| compound | space group | case | theory | result |
|---|---|---|---|---|
| Pd₂Pt₅Fe₅ | C2/m | (100) surface plane, 12.1 Å thick layer | MS1 | net moment 1.53 μB/atom |
| Sn₂AlZr₅ | C2/c | - | r²SCAN | density of states within about 0.4 eV of the Fermi level 0.893 states/eV per atom |
| SnPd₅ | C2/m | (100) surface plane, 16.5 Å thick layer | HSE06 | work function 4.55 eV |
| Hf₄C₂AsTe | P6̄m2 | (112̄0) surface plane, 8.6 Å thick layer | r²SCAN | mean distance to the nearest neighbour 2.362 Å; distance between the film's outermost nuclei 8.290 Å; shortest distance between two atoms 2.166 Å |
| Al₂InSb₃ | Cc | (010) surface plane, 6.7 Å thick layer | HSE06 | mean distance to the nearest neighbour 2.680 Å; distance between the film's outermost nuclei 4.868 Å; shortest distance between two atoms 2.635 Å |
| Ga₂CoZr | Cmcm | (001) surface plane, 9.5 Å thick layer | GGA-PBEsol | density of states within about 0.2 eV of the Fermi level 0.530 states/eV per atom |
| Hf2TiS4Se2 | P-3m1 | - | r²SCAN+D3(BJ) | lattice constant a 3.601 Å; lattice constant c 17.72 Å |
| Cu₂PdLa₅ | Fmmm | La_{Cu}[0], 32-atom simulation cell | HSE06 | density of states within about 0.4 eV of the Fermi level 0.886 states/eV per atom |